Calculated properties

| formula | symmetry | system | theory | remark | result |
|---|---|---|---|---|---|
| NiCuIn4 | P4/mmm | (101) surface, 14.3 Å film | OFR2 | doubtful: it includes the strain energy of another functional's geometry | surface energy per unit area 0.92 J m-2 |
| Mg-Au compound MgAu6 | P4/mmm | In_Au defect (8-fold site), 1 out of 24 | AM05 | - | average DOS within approximately ±0.4 eV of the Fermi level 0.296 states/eV per atom |
| (010)-oriented Li4CuNCl2 surface | Immm | 14.7 Å thin film | EV93 | - | calculated E_gap 0.00 eV |
| Fe-Ru-Sn compound Fe2RuSn3 | Imma | - | PET-OMat-S (machine-learned potential) | - | modulus of rigidity (Hill average) 51.54 GPa; E_VRH 131.8 GPa; frequency of the highest optical mode at Γ in the computed cell 239.1 cm⁻¹; ΔE_mix vs. P6/mmm FeSn and P6/mmm RuSn -12.68 meV per atom; Hill-averaged Poisson ratio 0.279; aggregate compressional wave velocity VP 4.465 km s⁻¹ |